DFT results

a-SiBCN containing 8 at.% H (Si28B24N54C8H10 cell), one NH3 molecule, at the bottleneck of one simulation cell, centered 1.47 Å from the nearest atom of the unperturbed glass, shortest guest–host contact H···N 1.93 Å
functional: r2SCAN+rVV10
remark: not checked against measurements; the glass is a bond-switching model; for the intact gas, which may also react with the glass; the gas only turns or shifts at the saddle; counted from a lower form of the glass; a lower path may be missing
ETS − E_gas for permeation (TS: highest point of the easiest path through the glass, gas: free-gas reference state): 2.39 eV
migration energy Em (deepest site to the peak of the lowest-barrier path across the glass): 3.61 eV
zero-point energy (ZPE) correction to the energy barrier for permeation: 0.14 eV

glassy SiO2, one H2O molecule
functional: rev-vdW-DF2 on r2SCAN+rVV10 geometries
remark: the same calculation in r2SCAN+rVV10 missed its lab check on average over such films; a learned potential made the glass; in some cells what the saddle joins is unconfirmed, or the barrier is only a lower bound for its path, or the gas only turns or shifts at the saddle, or one of the path's saddles is unconfirmed, so the barrier may be too low, or the top is approximate, as no saddle converged, or a lower path may be missing
median permeation barrier over 5 cells (highest point on the lowest-barrier path through the glass, relative to the free gas): 0.22 eV
overall diffusion barrier along the optimal minimum-energy path (MEP) through the glass, referenced to the lowest-energy site (5-cell median): 0.63 eV

a-SiC:H with 42 at.% H (modeled as Si40C44H60), one CO2 molecule
functional: r2SCAN on r2SCAN+rVV10 geometries
remark: not checked against measurements; the glass is a bond-switching model; for the intact gas, which may also react with the glass; in some cells the barrier is only a lower bound for its path
median permeation barrier over 5 cells (highest point on the lowest-barrier path through the glass, relative to the free gas): 2.09 eV
overall diffusion barrier along the optimal minimum-energy path (MEP) through the glass, referenced to the lowest-energy site (5-cell median): 1.67 eV

amorphous SiO2 with one OH group to six Si (modelled as Si36O75H6), one triplet O2 molecule, at one cell's bottleneck, in a ring of 7 Si and 7 O atoms, centred 2.12 Å from the nearest atom of the undisturbed glass, closest contact O to H 2.20 Å
functional: r2SCAN+rVV10
remark: not checked against measurements; the glass is a bond-switching model; the search can miss sites where the gas takes an electron or reacts
ETS − E_gas for permeation (TS: highest point of the easiest path through the glass, gas: free-gas reference state): 0.96 eV
migration energy Em (deepest site to the peak of the lowest-barrier path across the glass): 1.25 eV
zero-point energy (ZPE) correction to the energy barrier for permeation: 0.05 eV

phosphosilicate glass (P/Si molar ratio 0.125, simulated as Si32P4O74), one H2O molecule, bottleneck of one cell, ring = 7 Si + 2 P + 9 O, d(bottleneck center–nearest atom) = 2.13 Å in the unperturbed host, guest–host d_min = 1.72 Å for H···O
functional: PBE0-D3(BJ) on r2SCAN+rVV10 geometries
remark: not checked against measurements; the glass is a bond-switching model
ETS − E_gas for permeation (TS: highest point of the easiest path through the glass, gas: free-gas reference state): 0.06 eV
migration energy Em (deepest site to the peak of the lowest-barrier path across the glass): 0.57 eV

a-Si:H (10% H, H12Si108 cell), one CO2 molecule, bottleneck of a single cell, Si16 ring, center 1.52 Å from nearest unperturbed host atom, min. contact C–H 1.97 Å
functional: rev-vdW-DF2 on r2SCAN+rVV10 geometries
remark: not checked against measurements; a learned potential made the glass; for the intact gas, which may also react with the glass
ETS − E_gas for permeation (TS: highest point of the easiest path through the glass, gas: free-gas reference state): 1.45 eV
migration energy Em (deepest site to the peak of the lowest-barrier path across the glass): 1.27 eV

OSG (SiCOH) with one methyl group per Si atom (modeled as Si22C22O33H66), one HCl molecule, at the bottleneck of one simulation cell, centered 1.94 Å from the nearest atom of the unperturbed glass, shortest guest–host contact H···O 1.60 Å
functional: r2SCAN on r2SCAN+rVV10 geometries
remark: not checked against measurements; the glass is a bond-switching model; a lower path may be missing
ETS − E_gas for permeation (TS: highest point of the easiest path through the glass, gas: free-gas reference state): 0.57 eV
migration energy Em (deepest site to the peak of the lowest-barrier path across the glass): 0.69 eV

H-free amorphous silicon oxycarbide with 9 at.% C (Si42C10O64 model), one N2 molecule, at one cell's limiting aperture, a ring window of 7 Si and 7 O atoms, centered 2.31 Å from the closest atom of the undeformed glass, nearest contact N–O 2.52 Å
functional: PBE0-D3(BJ) on r2SCAN+rVV10 geometries
remark: not checked against measurements; the glass is a bond-switching model; for the intact gas, which may also react with the glass
ETS − E_gas for permeation (TS: highest point of the easiest path through the glass, gas: free-gas reference state): 0.85 eV
migration energy Em (deepest site to the peak of the lowest-barrier path across the glass): 1.16 eV

glassy Si3N4, one Kr atom, at the bottleneck found in one amorphous cell, encircled by 5 Si and 5 N atoms, centered 1.04 Å from the closest unperturbed network atom, Kr and Si making the closest contact at 2.20 Å
functional: r2SCAN on r2SCAN+rVV10 geometries
remark: not checked against measurements; a learned potential made the glass; bonds of the glass change
ETS − E_gas for permeation (TS: highest point of the easiest path through the glass, gas: free-gas reference state): 9.36 eV
migration energy Em (deepest site to the peak of the lowest-barrier path across the glass): 6.82 eV

methyl-terminated OSG (SiCOH) with Me/Si ≈ 0.33 (Si30C10O55H30 cell), one Cl2 molecule, at the bottleneck of one simulation cell, centered 1.67 Å from the nearest atom of the unperturbed glass, shortest guest–host contact Cl···H 2.56 Å
functional: r2SCAN on r2SCAN+rVV10 geometries
remark: not checked against measurements; the glass is a bond-switching model; the top is approximate, as no saddle converged
ETS − E_gas for permeation (TS: highest point of the easiest path through the glass, gas: free-gas reference state): 0.21 eV
migration energy Em (deepest site to the peak of the lowest-barrier path across the glass): 0.38 eV

porous OSG (SiCOH) with CH3/Si = 2/3 (Si27C18O45H54 cell), one CO2 molecule, at the bottleneck of one simulation cell, centered 2.68 Å from the nearest atom of the unperturbed glass, shortest guest–host contact C···H 2.72 Å
functional: r2SCAN+rVV10
remark: not checked against measurements; the glass is a bond-switching model; a lower path may be missing
ETS − E_gas for permeation (TS: highest point of the easiest path through the glass, gas: free-gas reference state): -0.21 eV
migration energy Em (deepest site to the peak of the lowest-barrier path across the glass): 0.24 eV
zero-point energy (ZPE) correction to the energy barrier for permeation: 0.01 eV

a-SiOCN containing 11 at.% H (Si40O40N18C10H14 cell), one N2 molecule, at one cell's bottleneck, in a ring of 9 Si, 2 C, 4 N and 3 O atoms, centred 1.93 Å from the nearest atom of the undisturbed glass, closest contact N to H 2.42 Å
functional: rev-vdW-DF2 on r2SCAN+rVV10 geometries
remark: not checked against measurements; the glass is a bond-switching model; for the intact gas, which may also react with the glass
ETS − E_gas for permeation (TS: highest point of the easiest path through the glass, gas: free-gas reference state): 1.21 eV
migration energy Em (deepest site to the peak of the lowest-barrier path across the glass): 1.55 eV

amorphous Si28B6P4O75 (BPSG, 3 B : 2 P : 14 Si), one H2 molecule, at the diffusion bottleneck of one supercell, ring containing 7 Si, 1 B, 3 P and 11 O, centred 2.42 Å from the nearest atom of the undistorted network, closest approach H···O 2.25 Å
functional: PBE0-D3(BJ) on r2SCAN+rVV10 geometries
remark: not checked against measurements; the glass is a bond-switching model
ETS − E_gas for permeation (TS: highest point of the easiest path through the glass, gas: free-gas reference state): 0.10 eV
migration energy Em (deepest site to the peak of the lowest-barrier path across the glass): 0.26 eV

a-SiCN:H (21 at.% H, Si46N32C26H28), one H2 molecule, passing through a ring of 6 Si, 3 C and 3 N at one cell's bottleneck, centered 1.46 Å from the nearest atom of the glass before gas insertion, closest approach H to H 1.81 Å
functional: r2SCAN+rVV10
remark: not checked against measurements; the glass is a bond-switching model; for the intact gas, which may also react with the glass
ETS − E_gas for permeation (TS: highest point of the easiest path through the glass, gas: free-gas reference state): 1.54 eV
migration energy Em (deepest site to the peak of the lowest-barrier path across the glass): 1.63 eV
zero-point energy (ZPE) correction to the energy barrier for permeation: 0.17 eV

glassy Ta2O5, one H2 molecule, at one cell's limiting aperture, a ring window of 5 Ta and 5 O atoms, centered 1.69 Å from the closest atom of the undeformed glass, nearest contact H–O 1.92 Å
functional: PBE0-D3(BJ) on r2SCAN+rVV10 geometries
remark: not checked against measurements; a learned potential made the glass
ETS − E_gas for permeation (TS: highest point of the easiest path through the glass, gas: free-gas reference state): 1.48 eV
migration energy Em (deepest site to the peak of the lowest-barrier path across the glass): 1.47 eV

amorphous SiN:H containing 20 at.% hydrogen (modeled as Si44N62H26), one Kr atom, in one cell's bottleneck window, ringed by 7 silicon and 7 nitrogen atoms, centered 1.71 Å from the nearest atom of the unperturbed matrix, closest approach 2.42 Å between krypton and hydrogen
functional: PBE0-D3(BJ) on r2SCAN+rVV10 geometries
remark: not checked against measurements; the glass is a bond-switching model; bonds of the glass change
ETS − E_gas for permeation (TS: highest point of the easiest path through the glass, gas: free-gas reference state): 3.95 eV
migration energy Em (deepest site to the peak of the lowest-barrier path across the glass): 3.35 eV